[r²SCAN ΔSCF on r²SCAN+rVV10 geometries] clean Ru(0001) surface, surface Ru atom (bonded to 9 Ru, and to Cl of the adsorbate; level with the adsorbate-free surface's top heavy atom; one of 2 alike) beside intact adsorbed PCl3, coverage 0.99 × 10¹⁴ cm⁻² (remark: its lab check passed, but had no case like this; at best metastable, as a reacted form is lower): core-level Ru 3d5/2 binding energy (from the Fermi level, calibrated to one measured line) = 279.73 eV, core-level Ru 3d5/2 binding-energy shift (relative to the substrate's own line) = -0.27 eV, initial-state part of the Ru 3d5/2 shift (relative to the substrate's own line) = -0.22 eV, final-state (screening) part of the Ru 3d5/2 shift (relative to the substrate's own line) = -0.05 eV